Calculations on the reaction O-H* + Hf(MeCp)2Me(OMe) → O-Hf(MeCp)2Me* + MeOH (Hf(MeCp)2Me(OMe) = methoxo(methyl)bis(methylcyclopentadienyl)hafnium) at a full inhibitor layer of bis(dimethylamino)dimethylsilane (bound by SiMe2(NMe2)2 + H* → SiC4H12N* + C2H7N; 2.1 per nm²) on amorphous SiO₂ surface with an OH density of 4.1 nm⁻² (1.45 nm² cell) with r2SCAN+rVV10 (remark: one patch of a glass that a learned potential made; the slab has a lower form) yield a reacting H-O distance at the transition state (shorter of two) of 1.06 Å, a reacting H-O distance at the transition state (longer of two) of 1.38 Å, a reacting Hf-O distance at the transition state (shorter of two) of 2.18 Å and a reacting Hf-O distance at the transition state (longer of two) of 2.62 Å.